First-principles data

[RPA@r²SCAN] LaRh3In4 (space group Im-3m): heat of formation = 0.02 eV/atom
[LDA] L12 YPd3 (space group Pm-3m), (111) surface, 7.0 Å film: DOS near E_F (about ±0.2 eV) = 0.497 states/eV per atom
[r²SCAN+D3(BJ)] Nb3Mo3AgAl (space group R3, No. 146), neutral Ag vacancy defect, 32 atoms per supercell: DOS near E_F (about ±0.4 eV) = 0.932 states/eV per atom
[MEAM (force field)] V11Pt (space group Immm): cell volume per atom = 14.0 A^3/atom
[HSE03] Pt4Zn3Ga (space group C2/m, No. 12): DOS near E_F (about ±0.4 eV) = 0.185 states/eV per atom
[MACE-MPA-0+D3(BJ) (machine-learned potential)] Y2ScInN4 (space group Pmm2, No. 25), neutral Sc-on-Y antisite (site 1 of 2), 32-atom simulation cell, with respect to the elemental phases: E_form = -0.36 eV
[r2SCAN] MoPAs (space group C2/m, No. 12): a-axis lattice constant = 8.802 angstrom, b-axis length = 3.259 angstrom, c lattice constant = 7.608 angstrom, crystallographic density D_x = 7.105 g cm⁻³, mean NN distance = 2.441 angstrom, conventional-cell β = 120.2 degrees
[HSE06] CaV2O6 (space group C2/m), C substituting for O (site 3 of 3), 1 in 18 (remark: doubtful: differences from other cells or methods may come from unequal k-meshes, smearings or other settings): largest local spin magnetic moment μ_spin = 0.916 Bohr magnetons
[LAK] Al2BAs3 (space group I-4m2, No. 119), neutral Al vacancy defect, 30-atom simulation cell, with respect to the elemental phases (remark: doubtful: it includes the strain energy of another functional's geometry): E_form = 3.00 eV
[HSE06] Pd3AuTe8 (space group C2/m, No. 12), neutral Pd vacancy defect (site 2 of 2), 36 atoms per supercell: DOS near E_F (about ±0.4 eV) = 0.427 states/eV per atom
[LDA] Ti3ZnAl (space group Cmcm), (001) surface, 7.8 Å film: work function = 3.91 eV
[PET-MAD-S 1.6 (machine-learned potential)] Sc5Ru4In (space group P4/mmm) (remark: without LO-TO splitting): ω_max(Γ) = 310 1/cm
[optB88-vdW] Mg5Pt20Zn14Sn (space group I4/m, No. 87) (remark: doubtful): DOS near E_F (about ±0.4 eV) = 0.231 states/eV per atom
[optB88-vdW] HfTaGe (space group P4/nmm, No. 129), (001)-oriented surface, 14.8 Å slab: DOS near E_F (about ±0.2 eV) = 1.061 states/eV per atom
[PBEsol] Ga3PAs2 (space group Cc, No. 9), (010)-oriented surface, 17.8 Å slab: ionization potential = 5.00 eV
[HISS] Sc6Ru5Co (space group Immm), neutral Co-on-Ru antisite (site 2 of 3), 24-atom cell: DOS near E_F (about ±0.4 eV) = 0.453 states/eV per atom
[r2SCAN] Hf3N4 (space group C2/m), (001) surface, 16.2 Å film: EA = 4.01 eV
[SCAN] Ni2AgAl3 (space group P3m1, No. 156), substitutional Co impurity at the Ni site (6-fold site), 1 out of 8 (remark: doubtful: it includes the strain energy of another functional's geometry): substitution energy = 0.46 eV
[PBEsol] Sb5Se8 (space group F-43m, No. 216), (001)-oriented surface, 17.5 Å slab (remark: doubtful: the cells may differ in a second way, such as a distortion that only some of them made, so their differences needn't come from the stated change): DOS near E_F (about ±0.2 eV) = 0.260 states/eV per atom
[PBEsol+DMFT] MnCu2Al Heusler alloy (space group Fm-3m, No. 225): largest screened d-shell local moment in the paramagnetic phase = 3.254 Bohr magnetons, largest equal-time local magnetic moment of any d shell = 3.443 Bohr magnetons
[LDA] antiperovskite La3InN (space group Pm-3m, No. 221), neutral La vacancy defect, 40 atoms per supercell: DOS near E_F (about ±0.4 eV) = 0.588 states/eV per atom
[PBEsol] Ti4CoPd (space group P4/mmm, No. 123), (110)-oriented surface, 8.5 Å slab: magnetic moment per atom = 0.00 μ_B/atom
[LDA] NaNbS6 (space group Cc), neutral He interstitial, 32-atom cell, from the pure elements (remark: doubtful: it includes the strain energy of another functional's geometry): E_form = 0.09 eV
[LDA] LaIr2Al2, (100)-oriented film, thickness t ≈ 8 Å (ordered-cell indices), Ga substitution at the outermost Al sites: work function = 4.23 eV
[HSE06] Sn6SiO8 (space group I-4m2, No. 119), substitutional Pt impurity at the Sn site, 1 out of 12: substitution energy = 3.72 eV
[HSE06] Ir3PtGe4 (space group Pm, No. 6), substitutional Sb impurity at the Ge site (next to 4 Ir and 2 Pt), 1 out of 16: substitution energy = 0.20 eV
[r²SCAN+SOC] RuNiCu8Al2 (space group P3m1, No. 156), neutral Ru-on-Cu antisite (site 8 of 8), 36-atom simulation cell, with respect to the elemental phases: E_form = -0.02 eV
[r2SCAN] GaAl7P7As (space group Cm, No. 8): heat of formation = -0.70 eV/atom
[HSE06] SrYCuSe3 (space group Cmcm, No. 63), substitutional Pd impurity at the Cu site, Pd doping level: 25%: computed largest E_g near the Fermi energy = 1.627 eV, computed energy gap between occupied and unoccupied states = 0.000 eV
[LMBJ] ordered GaP0.8Sb0.2 (space group Cm, No. 8), substitutional Cd impurity at the Ga site (site 3 of 5), 1 out of 15: computed largest E_g near the Fermi energy = 0.837 eV, computed energy gap between occupied and unoccupied states = 0.000 eV
[r²SCAN+rVV10] Ni4Ag3In3 (space group P-3m1), neutral Ni vacancy (site 2 of 2), 30-atom cell, from the pure elements: E_form = -0.03 eV
[HSE06] Sn3As2Se6 (space group P-3), Sb substituting for Sn (6-fold site), 1 in 9 (remark: doubtful: it includes the strain energy of another functional's geometry): substitution energy = 1.41 eV